First-principles data

We ran PBEsol on bismuth iron oxide (BiFeO3) [R3c, No. 161] (FM state) (remark: doubtful) and found that its spin polarisation in the vicinity of the Fermi level is -48.78 %.
When H2CoSeO5 [C2/c] is calculated with PBE, the mean atomic volume is 11.1 A^3/atom.
When SnSi2CGe2 [Imm2, No. 44] (under biaxial strain of +1.2% in the (100) plane) is calculated with PBE, the mean atomic volume is 20.0 A^3/atom.
When Pb5C3Ge2 [R3m] (at 1 GPa) is calculated with PBE, the density of electronic states g(E) within roughly 0.2 eV on either side of the Fermi level is 0.262 states/eV per atom.
We ran PBEsol on Ba2STe [R-3m] (on the lattice of Eu2STe) and found that its average nearest-neighbor distance is 2.970 Å and its average distance from the Ba site to its 6 nearest neighbors is 3.025 Å.
We ran r²SCAN+rVV10 on Re2S3Se [P3m1] and found that its mean atomic volume is 18.5 A^3/atom.
When ordered ZrGe0.5Si0.5O4 [I-4, No. 82] (uniaxial [110] strain of +2.4%) is calculated with PBE, the calculated VBM–CBM gap is 3.83 eV.
When a sheet of Cr4S3OBr4 (+2% biaxial strain in its plane) is calculated with PBEsol, the average nearest-neighbor distance is 2.302 Å, the height difference Δz between the highest and lowest atoms is 5.518 Å, the shortest O–neighbor distance in the first coordination shell is 2.065 Å and the maximum first-shell O–neighbour separation r_max is 2.200 Å.
We ran PBEsol on TiMoN2 [P-6m2] and found that its B0 is 331 GPa.
When ZnSc2O4 spinel is calculated with SevenNet-0 (machine-learned potential), the polycrystalline P-wave velocity is 7.313 km/s, the S-wave velocity of the polycrystalline material is 3.823 km/s and the Debye temperature from elastic constants is 552.0 K.
We ran PBEsol on ordered Hf0.5Zr0.5SiO4 [C222, No. 21] (remark: doubtful) and found that its conduction-band effective mass is 1.17 m_e.
We ran MACE-MPA-0 (machine-learned potential) on ZnFeCr4S8 [F-43m, No. 216] (remark: not the ground state) and found that its VRH shear modulus G is 32.42 GPa, its polycrystalline Young's modulus (Hill) is 83.84 GPa, its c11 is 99.62 GPa, its c12 is 51.55 GPa, its c44 is 39.61 GPa and its ν_VRH is 0.293.